Calculated properties

MACE-MPA-0 (machine-learned potential) gives monoclinic ordered Zr<sub>0.25</sub>Ti<sub>0.75</sub>Si<sub>0.5</sub>Ge<sub>0.5</sub> (Pm) (+1.6% biaxial strain in the (010) plane) a mean atomic volume of 16.5 A^3/atom.

r2SCAN gives Nb<sub>2</sub>CAl MAX phase a mean atomic volume of 14.6 A^3/atom.